DFT-LDA gives Ca1 Se3 Sr2 [Cmcm] (remark: doubtful: it includes the strain energy of another functional's geometry) a ΔE_mix vs. P63/mmc CaSe and P63/mmc SrSe of 10.88 meV atom⁻¹.